First-principles data

Ru(0001) (clean surface), reaction Hf(MeCp)2Me(OMe) → C14H19HfO* + H* (by C-H scission; Hf(MeCp)2Me(OMe) = methoxo(methyl)bis(methylcyclopentadienyl)hafnium) at a full inhibitor layer of 3-hexyne (bound by hexyne → C6H9* + ½ H2; 3.2 per nm²), 1.57 nm² cell by r2SCAN+rVV10 (remark: not checked against measurements; a product has no bond to the surface, and might desorb) -> energy change of reaction from isolated reactants to adsorbed products 0.45 eV
the reaction SiH3Br* → SiH2Br* + H* on Mo(111) by rev-vdW-DF2 (remark: not checked against measurements) -> energy change of the surface reaction, each species adsorbed on its own -0.69 eV